* Ti3Ta2Si3 (Ama2): r2SCAN unit-cell parameter a 5.161 Å, unit cell dimension b 7.482 Å, c lattice constant 12.95 Å
* TaNb2C3 (P2/m): PBEsol unit-cell parameter a 5.448 Å, unit cell dimension b 3.143 Å, c lattice constant 7.701 Å